DFT results

orthorhombic Cs2CoUO6 (Immm)
functional: r2SCAN+U
volumetric mass density: 5.29 g cm⁻³
E_compound − E_competing phases: 51 meV atom⁻¹